Calculated properties

gaseous AlH3(C2H4)⁺, doublet, rearranged, cation of: (ethylene)trihydridoaluminium by ωB97X-D3(BJ) => Hirshfeld charge on the Al atom 0.69 e, Hirshfeld spin population on the Al atom 0.75
gaseous Al(CH2tBu)Cl2⁺, doublet, cation of: dichloro(neopentyl)aluminium by ωB97X-D3(BJ) => Hirshfeld charge on the Al atom 0.57 e, Hirshfeld charge on the neopentyl ligand 0.65 e, Hirshfeld charge on each Cl atom -0.10 e, Hirshfeld spin population on the Al atom 0.12, Hirshfeld spin population on the neopentyl ligand 0.78, Hirshfeld spin population on each Cl atom 0.06